{"compound": "HfO8Si2Sn", "space_group": "I-4m2", "system": "B_Si defect (site 1 of 2), B doping level: 12.5%", "method": "WC", "total magnetization of the cell [μB]": 1, "maximum spin magnetic moment on a single atom [μB]": 0.134}
{"compound": "beta-BiI", "space_group": "C2/m", "system": "Te substituting for I (site 2 of 2), 1 in 12", "method": "r²SCAN+D3(BJ)-ATM", "remark": "doubtful: the moment doesn't fit the electron count, so bands are partly filled on this k-mesh", "total magnetization of the cell [μB]": 0.500, "maximum spin magnetic moment on a single atom [μB]": 0.174}